Task: estimate the r²SCAN+rVV10 result for Ba4Hf3O10 [I4/mmm].
Answer: elongation of the equilibrium shape 1, flatness of the equilibrium shape 1.726, share of the equilibrium shape on its main form of face 48 %, mean surface energy of the equilibrium shape 1.07 J/m², formation energy of a 5 nm particle -3.483 eV per atom and sphericity of the equilibrium shape 0.83

Task: estimate the r²SCAN+rVV10 result for monoclinic tristrontium magnesium disilicate [No. 15].
Answer: elongation of the equilibrium shape 1.1, flatness of the equilibrium shape 1.08, share of the equilibrium shape on its main form of face 26 %, mean surface energy of the equilibrium shape 1.40 J/m², formation energy of a 5 nm particle -3.178 eV per atom and sphericity of the equilibrium shape 0.938

Q: What does r2SCAN give for orthorhombic YNiC₂ [No. 38]?
A: The elongation of the equilibrium shape is 1.08, the flatness of the equilibrium shape is 1.19, the mean surface energy of the equilibrium shape is 1.56 J/m², the formation energy of a 5 nm particle is -0.278 eV per atom and the sphericity of the equilibrium shape is 0.89.

Task: estimate the r2SCAN result for hexagonal Sc₄InN₃ [No. 194].
Answer: elongation of the equilibrium shape 1.23, flatness of the equilibrium shape 1, share of the equilibrium shape on its main form of face 48 %, mean surface energy of the equilibrium shape 1.63 J/m², formation energy of a 5 nm particle -1.590 eV per atom and sphericity of the equilibrium shape 0.92

Q: What does r²SCAN+rVV10 give for Sr2Sc2(B2O5)(BO3)2 [P-1]?
A: The elongation of the equilibrium shape is 1.2, the flatness of the equilibrium shape is 1.492, the share of the equilibrium shape on its main form of face is 25 %, the mean surface energy of the equilibrium shape is 1.02 J/m², the formation energy of a 5 nm particle is -3.114 eV per atom and the sphericity of the equilibrium shape is 0.88.

Task: estimate the r2SCAN result for α-molybdenum disilicide.
Answer: elongation of the equilibrium shape 1.07, flatness of the equilibrium shape 1, share of the equilibrium shape on its main form of face 27 %, mean surface energy of the equilibrium shape 2.39 J/m², formation energy of a 5 nm particle -0.222 eV per atom and sphericity of the equilibrium shape 0.96

Q: What does r2SCAN give for monoclinic Y₂Fe₁₄Ga₃C₂ [No. 12]?
A: The elongation of the equilibrium shape is 1.052, the flatness of the equilibrium shape is 1.01, the share of the equilibrium shape on its main form of face is 16 %, the mean surface energy of the equilibrium shape is 1.99 J/m², the formation energy of a 5 nm particle is 0.097 eV per atom and the sphericity of the equilibrium shape is 0.96.

Task: estimate the r2SCAN result for orthorhombic Ba₂Cd₃Bi₄ [No. 64].
Answer: elongation of the equilibrium shape 1.04, flatness of the equilibrium shape 1.035, mean surface energy of the equilibrium shape 0.42 J/m², formation energy of a 5 nm particle -0.482 eV per atom and sphericity of the equilibrium shape 0.95